DFT results

With phonons at Γ and the response to a field (r²SCAN), we obtain for Cu2ZnSiSe3S [#1] (temperature: 900, bands: hse06, carriers: holes, doping: 19) a relative permittivity εr (static, AMSET input) of 10.1 and a polar phonon effective energy ħω_eff of 33 meV.
Calculations on TlYTe2 [#166] (temperature: 900, carriers: electrons, doping: 19) with phonons at Γ and the response to a field (r²SCAN+rVV10) yield a relative permittivity εr (static, AMSET input) of 19.7 and a polar phonon effective energy ħω_eff of 16 meV.
Calculations on InGa2Te3 [#12] with phonons at Γ and the response to a field (r²SCAN) yield a relative permittivity εr (static, AMSET input) of 10.1 and a polar phonon effective energy ħω_eff of 21 meV.
With phonons at Γ and the response to a field (r²SCAN), we obtain for ordered MgGeAs1.5P0.5 [#5] (temperature: 600, bands: hse06, carriers: holes, doping: 19) a relative permittivity εr (static, AMSET input) of 11.7 and a polar phonon effective energy ħω_eff of 40 meV.
With phonons at Γ and the response to a field (r²SCAN), we obtain for Tl2Cu2SnTe4 [#42] a relative permittivity εr (static, AMSET input) of 35.5 and a polar phonon effective energy ħω_eff of 8 meV.
Calculations on tetradymite-type Bi2Te2Se [#166] (temperature: 300, bands: hse06, carriers: holes, doping: 19) with phonons at Γ and the response to a field (r²SCAN+D4) yield a relative permittivity εr (static, AMSET input) of 60.2 and a polar phonon effective energy ħω_eff of 18 meV.
With DFT-r2SCAN, we obtain for Cu2SiTe3 [Cc] (temperature: 600, carriers: electrons, doping: 19) a relative permittivity εr (static, AMSET input) of 15.9, a polar phonon effective energy ħω_eff of 27 meV and a longitudinal elastic stiffness given to AMSET of 96 GPa.
Calculations on Sn2SeS [P21/c] (temperature: 600, bands: hse06, carriers: holes, doping: 19) with phonons at Γ and the response to a field (r²SCAN+rVV10) yield a relative permittivity εr (static, AMSET input) of 29.1 and a polar phonon effective energy ħω_eff of 26 meV.
With phonons at Γ and the response to a field (r²SCAN), we obtain for AgMg2AlSe4 [#121] a relative permittivity εr (static, AMSET input) of 7.4 and a polar phonon effective energy ħω_eff of 37 meV.
With phonons at Γ and the response to a field (r²SCAN), we obtain for Cu2InAlSeS3 [P1] a relative permittivity εr (static, AMSET input) of 9.8 and a polar phonon effective energy ħω_eff of 35 meV.
With phonons at Γ and the response to a field (r²SCAN+rVV10), we obtain for La2GeCl2 [P-3m1] a relative permittivity εr (static, AMSET input) of 24.1 and a polar phonon effective energy ħω_eff of 25 meV.
With phonons at Γ and the response to a field (r²SCAN), we obtain for Mg4TiN4 [#63] (temperature: 900, bands: hse06, carriers: holes, doping: 19) a relative permittivity εr (static, AMSET input) of 11.8 and a polar phonon effective energy ħω_eff of 81 meV.